First-principles data

hydroxylated cubic bixbyite In₂O₃(111) (3.4 bridging OH/nm²), surface In atom (bonded to 5 O, and to N of the adsorbate; 1.6 Å below the adsorbate-free surface's top heavy atom) beside the adsorbed product of the step O-H* + ZrCp(NMe2)3 → O-Zr(C5H5)(NMe2)2* + HNMe2, coverage = 0.56/nm2 by r2SCAN ΔSCF on r2SCAN+rVV10 geometries (remark: its lab check passed, but had no case like this; its calibration, in a metal, may not carry over; the product may have lower forms) → In 3d5/2 binding energy (referenced to the vacuum level of the adsorbate-free surface, calibrated to one measured line) 448.45 eV